Computed values

DFT (r2SCAN) predicts that La2O2Te (space group I4/mmm) has an ion-clamped dielectric constant (r²SCAN) of 6.21.

the study of a defect (r²SCAN+rVV10, against HSE06's band edges, with one trapped carrier's self-interaction removed) gives an O_i center in AgZnInSe3 (space group Cm) a formation energy of the defect with the Fermi level at mid-gap, under growth conditions that favour it of 1.76 eV and an interstitial formation energy at mid-gap (elemental reference) of -0.27 eV.

HSE06+D3 gives MgGeBr4 (space group R-3m) a theoretical direct band gap of 3.33 eV, a theoretical energy gap including spin-orbit interaction of 3.11 eV, a D_calc of 4.26 g/cc and a formation energy ΔEcp relative to the most competing phases of 15 meV/atom.

hybrid DFT (HSE06) gives GeSiS4 (space group I222) a net spin moment of 0.00 μB/atom.

DFT (r2SCAN) gives Bi6MoO12 (space group R-3) (no spin) a D_calc of 8.75 g/cc and an energy of cohesion of 4.29 eV/atom.

r²SCAN0 predicts that Ca7Mg24CrO32 (space group C2/m) has a theoretical energy gap of 4.03 eV.

r²SCAN+rVV10 predicts that LiAlF4 (space group P21/c) has a mean atomic volume of 9.5 A^3/atom.

G0W0@r²SCAN (with r²SCAN's spin-orbit coupling added) gives Cd2AuGaSe2S2 (space group Cm) a theoretical Eg^dir (G0W0+SOC) of 0.57 eV and a theoretical difference between the direct and fundamental band gaps (G0W0+SOC) of 0.00 eV.

r²SCAN+rVV10 gives the (102) surface of AgCuCdSiTe4 (space group I-4) a surface energy σ of 0.46 J/m².

an optimally tuned hybrid with spin-orbit coupling gives CsLaZnTe3 (space group Cmcm) a theoretical energy gap of 2.57 eV. In the lab, it shows a band gap of 2.12 eV (orthorhombic, approximate).

r²SCAN+rVV10 predicts that Y3ThSb4 (space group Cmmm) has an elongation of the equilibrium crystal habit of 1.03, an equilibrium crystal shape (ECS) flatness of 1.002, a percentage of total facet area from the dominant form in the equilibrium morphology of 67 %, an average surface energy of the equilibrium crystal shape of 0.76 J/m², an energy of formation for a particle 5 nanometres in size of -1.122 eV/atom and a Wulff shape sphericity Ψ of 0.81.

DFT (r2SCAN) predicts that Mg3TeO6 (space group R-3) has a mean atomic volume of 10.9 A^3/atom.

DFT (r2SCAN) gives Hg2CdSeS2 (space group Cm) a D_calc of 6.75 g/cc, a formation energy ΔEcp relative to the most competing phases of 27 meV/atom and an energy of cohesion of 2.15 eV/atom.

DFT (r2SCAN) gives the Pd8Au2Al (51-1) surface (space group C2/m) a WF of 5.13 eV.

RPBE gives the cementite-type Pd3P (101) surface a RPBE ΔE_ads(*H) of -0.239 eV, a RPBE-calculated adsorption energy E_ads for CO of -1.24 eV and a relative adsorption energy Ead(H) − Ead(CO) at the RPBE level of 1.00 eV.

DFT (r2SCAN) predicts that ordered Hf0.5Zr2Ti0.5Si2 (space group P4/m) has a maximum local moment m_max of 0.84 μ_B, a saturation magnetization of 0.00 T, an absolute DOS spin polarization at EF of 0.00 % and an energy change from FM to the most stable non-FM ordering of -35 meV per magnetic atom.